First-principles data

At the LDA level, the (10$\bar{1}$0) facet of w-boron nitride (8.9 Å film) (remark: doubtful: it includes the strain energy of another functional's geometry) shows an E$_{surf}$ of 2.48 J/m^2.
At the PET-OMAD-S (machine-learned potential) level, Ga2NAs (P3m1) shows a ΔH$_{f}$ of -0.11 eV/atom.
At the PBE level, the (110) facet of tetragonal BiHfPd (I4mm) (14.3 Å film) shows a mean nearest-neighbour distance of 2.837 Å, a slab thickness between the outermost nuclei of 12.29 Å and a closest atom–atom distance of 2.616 Å.
According to PBE, a free-standing 2D crystal of monoclinic ordered W$_{0.25}$Mo$_{0.75}$O$_{3}$ (Cm) (1 layer) (remark: doubtful: it includes the strain energy of another functional's geometry) has a ΔH$_{f}$ of -1.95 eV/atom.
At the PBE level, the (100) facet of Cu2Sb-type manganese aluminum germanide (P4/nmm) (3.8 Å film) shows a net magnetization of 0.99 μB/atom.
According to PBE, the (11$\bar{2}$0) facet of trigonal AlAsGaN (P3m1) (5.4 Å film) has an E$_{surf}$ of 0.36 J/m^2.
At the PBEsol level, the (001) surface of rock-salt NaCl (Fm-3m) (11.2 Å film) shows an EA of 1.69 eV. Measurements on NaCl (rock salt, Fm-3m) find an electron affinity of 0.5 eV (single crystal, from lowering of Na work function at Na colloids in NaCl, photoconductivity versus photoemission threshold).
According to PBEsol, a neutral O interstitial in Au (Fm-3m) (27-atom cell) has a largest displacement of a host atom of 0.197 Å.